DFT results

Calculations on the loss of one H atom from adsorbed CH2NHC to the Ru(10-11) surface, leaving CHNHC* and H* with rev-vdW-DF2 (remark: not checked against measurements) yield a reaction energy (each species adsorbed separately) of -0.29 eV.
With optB88-vdW//rev-vdW-DF2, we obtain for the dissociation step *Mo(C6H6)(CO)3 → *Mo(C6H6)(CO)2 + *CO on the (110) facet of Mo (remark: this method puts whole depositions too far uphill) a reaction energy (each species adsorbed separately) of -0.26 eV.
Calculations on the etch step (*Si)SiHF2 → *SiF + SiHF(g) (SiHF leaving) on Si(111), with one H on each top Si atom (1.15 nm² cell) with ωB97M-V//r²SCAN+rVV10 (remark: r2SCAN+rVV10 missed its lab check on desorption) yield a reaction energy (to the separated products) of 2.62 eV.
Calculations on the reaction Ir(EtCp)(cod)* + O* → Ir(EtCp)* + cyclo[CH(O)CH2CH2CHCHCH2CH2CH]* on Ir(111) (cod: 1,5-cyclooctadiene) with RPBE//rev-vdW-DF2 (remark: this method puts whole depositions too far uphill) yield a reaction energy (each species adsorbed separately) of -0.67 eV.
With rev-vdW-DF2//r²SCAN+rVV10, we obtain for the reaction NH2* + BuSH → SBu* + NH3 (BuSH = butanethiol) on α-cristobalite SiO2(101) slab terminated with NH2 at 4.9 groups/nm² (lateral cell area: 1.63 nm²) (remark: not checked against measurements; the gaseous product is hardly bound there; the slab has a lower form; the surface is metastable, as it has a lower form) a reaction energy (from the separated reactants to the adsorbed products) of 0.17 eV.
With RPBE//rev-vdW-DF2, we obtain for the surface reaction CH3CH2CH2(a) → CH3CHCH2(a) + H(a) on the Si termination of hexagonal MoSi2(10-11) (remark: not checked against measurements) a reaction energy (each species adsorbed separately) of -0.05 eV.
With RPBE//rev-vdW-DF2, we obtain for the surface reaction CH2C* + O* ⟶ CHC* + OH* on the Rh(211) slab (remark: not checked against measurements) a reaction energy (each species adsorbed separately) of -0.59 eV.
Calculations on H2O(a) → OH(a) + H(a) on TiN(100)-N/Ti with optB88-vdW//rev-vdW-DF2 (remark: not checked against measurements) yield a reaction energy (each species adsorbed separately) of -0.23 eV.